formula  space group  system  functional  remark  result  expt.
Ni6VTa  #25  -  r2SCAN  -  D(E) averaged from about 0.4 eV below to about 0.4 eV above E_F 0.721 states/eV per atom  -
Ga (gallium)  #63  (010)-oriented surface, 12.0 Å thick layer  r²SCAN+D3(BJ)  -  surface energy 0.91 J/m2  Ga (Cmce): mean surface energy 0.77 J/m² (293 K)
GeO (germanium(II) oxide)  #31  sheet, 2 layers thick  LDA  -  computed E_gap 1.91 eV  -
Pd6Ge2S  P-62m  -  PET-OMat-S (machine-learned potential)  -  G_VRH 28.35 GPa; Young's modulus (Voigt–Reuss–Hill average) 79.69 GPa; second-order elastic constant C11 180.4 GPa; second-order elastic constant C12 143.7 GPa; second-order elastic constant C13 128.5 GPa; second-order elastic constant C33 138.2 GPa  -
SnAg4 (110) surface  #87  9.2 Å thick layer  r2SCAN  -  work function 3.86 eV  -
Ni2Co3Fe2  -  (100) film, about 8 Å thick, orientation given in the ordered crystal's axes, with ruthenium in place of the outermost iron  r2SCAN  -  computed E_gap 0.00 eV  -
Fr2NbBr6  Fm-3m  (110) surface, 15.2 Å film  r²SCAN+SOC  doubtful: it includes the strain energy of another functional's geometry  surface energy 0.11 J/m2  -
ordered In0.75Ga0.25Se  #6  sheet, 2 layers thick  rSCAN  doubtful  IP 6.03 eV  -